1. RhNiAl2 (space group P4/mmm): PBEsol elastic constant C13 161.0 GPa, elastic constant C33 246.3 GPa, elastic constant C44 122.9 GPa, Poisson's ratio (Hill average) 0.304, longitudinal speed of sound in a polycrystal 6.522 km/s, transverse speed of sound in a polycrystal 3.460 km/s
2. rhombohedral MoSiC2 (space group R3m, #160): PBEsol elastic constant C13 121.2 GPa, elastic constant C33 434.3 GPa, elastic constant C44 73.38 GPa, Drude plasma energy (mean over directions) 3.124 eV, Drude plasma energy (in the basal plane) 3.442 eV, Drude plasma energy (along c) 2.362 eV